First-principles data

Calculations on ZnCd2Mg2Se5 (Imm2) with PET-MAD-S 1.6 (machine-learned potential) yield a ΔHf of -1.1 eV atom⁻¹.

With SG4, we obtain for Al2In2As3Sb (R3m) (+1% strain applied along the [1-100] axis) a ΔE vs. the undeformed cell of 0.374 meV atom⁻¹ and a uniaxial normal stress (compression negative) of 0.579 GPa.

With DFT (PBEsol), we obtain for Rb3CsH4Se4 (P1) (-1% strain applied along the [100] axis) an atomic volume of 29 Å³/atom.

Calculations on YSc2Rh3Ni3In3 (Imm2) with SevenNet-l3i5 (machine-learned potential) yield an atomic volume of 17 Å³/atom.